First-principles data

HSE06 gives Bi2Ba3Te2S4 (space group R-3m, No. 166) a calculated electronic band gap of 1.18 eV.

r2SCAN+U gives MgFeO(PO4) (space group Cc) a calculated electronic band gap of 2.52 eV.

HSE06 gives NbBa2TlO6 (space group I4/m, No. 87) a calculated electronic band gap of 3.55 eV.

HSE06 gives InAsO4·H2O (space group P-1) a calculated electronic band gap of 4.36 eV.